Computed values

Q: What does r2SCAN+rVV10 shifted to the HSE06 gap give for Cs<sub>2</sub>Ti<sub>2</sub>S<sub>9</sub> in R3?
A: The refractive index in the long-wavelength limit is 2.35, the electronic contribution to the dielectric constant is 5.54, the refractive index at 589 nm is 2.53, the Δn (long-wavelength limit) is 0.268, the birefringence at 589 nm is 0.503 and the direct-transition absorption onset at α = 1 × 10⁴ cm⁻¹ is 2.02 eV.

Q: What does DFT-r2SCAN give for Mg<sub>2</sub>PtSn<sub>2</sub> in C2/m?
A: The elastic constant C<sub>11</sub> is 116 GPa, the elastic constant C<sub>12</sub> is 49.3 GPa, the elastic constant C<sub>13</sub> is 40.5 GPa, the elastic constant C<sub>22</sub> is 79.8 GPa, the elastic constant C<sub>23</sub> is 41.7 GPa and the elastic constant C<sub>33</sub> is 74.4 GPa.